[r2SCAN+U+rVV10] Co₂B₆O₉ClF₂(NO₃) [R3, rhombohedral] (remark: the magnetic order is undecided): magnetization M = 0.2 μB/atom